Calculated properties

formula  symmetry  case  theory  remark  result
cubic yttrium sesquioxide  Ia3̄  complex formed by a Ca atom occupying an Y lattice site and a Ge atom occupying an Y lattice site, charge +2, spin 1, on the Y site with 6 O at a mean 2.28 Å and the Y site with 6 O at a mean 2.28 Å, about C1 symmetry, nucleus: O with 3 Y at 2.25 to 2.35 Å, 4.65 Å from the atom with the most spin  r2SCAN on HSE06 geometries  in a test radical the isotropic part was over 25% off the all-electron value  isotropic hyperfine parameter a for ¹⁷O -42.9 MHz; ¹⁷O anisotropic hfi parameter (A∥ − a)/2 -55.6 MHz
non-centrosymmetric orthorhombic Pca21 ZrO₂ with Se on 6.25% of the anion positions  -  uniform P → −P switching, O through the cation planes via Pbcm, unstressed Zr₃₂O₆₀Se₄ cell  r2SCAN+rVV10  not checked against measurements  polarisation switching barrier 66.2 meV per formula unit; energy of the polarization-reversed state with respect to the starting state, for a fixed dopant arrangement -0.3 meV per formula unit; c-axis spontaneous polarization, half the polarization change on switching 55.7 μC/cm2
amorphous Ga-Zn oxide (Ga:Zn = 1:5)  -  Zn atom (bonded to 4 O; 2.46 Å from the defect) at an O vacancy holding two H (charge +2; as one H on metal and a hydroxyl; the missing O was bonded to 1 Ga and 3 Zn; nearest metals Ga at 1.8 Å, Zn at 1.9 Å, Zn at 2.5 Å, Ga at 3.2 Å and Zn at 3.2 Å)  LAK on r2SCAN geometries  such values missed their lab check; a learned potential made the glass  ⁶⁷Zn quadrupolar coupling constant C_Q -27.8 MHz
bare Ta(110)  -  ordered monolayer of the phosphonic acid C10H6F17O3P (R-PO(OH)2 → RPO3* + H2, R = 1H,1H,2H,2H-perfluorodecyl), 3.26 molecules per nm², 1 per cell  optB88-vdW on rev-vdW-DF2 geometries  not checked against measurements; noisy by about 0.05 eV  work function of the bare surface 4.97 eV
hydrogen interstitial (H_i) in amorphous In-Zn oxide with In:Zn = 2:1  -  mean over 7 sites with 3 In around the hydroxyl's O  hybrid DFT (HSE06)  a learned potential made the glass; not checked against measurements  lowest single-hop barrier, charge +1, proton hopping to another O 0.72 eV
otherwise clean GaAs(001) with the β2(2×4) reconstruction  -  reaction PH2* + H* → PH* + H2(g) (elimination from an adsorbed fragment; the group's H leaves with the other site's H) at a threefold atom at the trench's edge and the dimer atom that it bears (Ga-PH2 and As-H), lateral cell area of 2.55 nm²  transition-state theory on r2SCAN+rVV10  not checked against measurements  lg(k/s⁻¹) at 400 °C -3.1; lg(k/s⁻¹) at 550 °C -0.2; lg(k/s⁻¹) at 700 °C 1.9
Pb-doped CaTiO₃ perovskite (6 Pb replacing Ca per 8 f.u.)  -  one quasi-random cell, stress-free, space group Pmm2  r2SCAN+rVV10  not checked against measurements; functionals give different forms of the perovskite cell  O character of the VBM 0.64; Pb character of the VBM 0.33; proportion of the conduction band edge derived from titanium states 0.98
periclase (magnesium monoxide)  -  complex formed by a B atom occupying a Mg lattice site and a missing O atom, charge 0, spin 1/2, about Cs symmetry, nucleus: O with 6 Mg at 2.05 to 2.12 Å, 4.18 Å from the atom with the most spin, mean of 2 alike  PBEsol on HSE06 geometries  -  isotropic hyperfine parameter a for ¹⁷O -23.4 MHz; ¹⁷O anisotropic hfi parameter (A∥ − a)/2 -2.01 MHz; ¹⁷O quadrupole coupling constant -0.15 MHz; atomic spin population (Voronoi partitioning) 0.017 electrons